First-principles data

crystal, symmetry, method, modulus of rigidity (G) [GPa], Young's modulus [GPa], Poisson's ratio ν, ρ [g/cm3], bulk modulus of elasticity [GPa], A^U
ZnCuY, C2/m, DFT (r2SCAN), 26.0, 70.7, 0.36, 6.51, 81.7, 1.9
C24H18CuN2O8, P-1, r2SCAN+rVV10, 7.5, 19.9, 0.32, 1.61, 11.9, 22
NiFe2ScC, P4/mmm, DFT (r2SCAN), 69.8, 182, 0.31, 6.41, 156, 0.73
MoNb2B2, P4/mbm, DFT (r2SCAN), 197, 476, 0.21, 8.25, 273, 0.04
C5H9CdClN2S3, P-1, r2SCAN+rVV10, 6.0, 15.8, 0.31, 2.06, 13.0, 1.1
SnInTi4N2, P-6m2, DFT (r2SCAN), 85.1, 215, 0.26, 6.58, 150, 0.15
ZnPd3Y4, Pmm2, DFT (r2SCAN), 24.5, 66.7, 0.36, 6.79, 80.5, 0.57
FeNiZnF6, P4_2nm, r2SCAN+U, 38.3, 104, 0.35, 4.66, 117, 2.0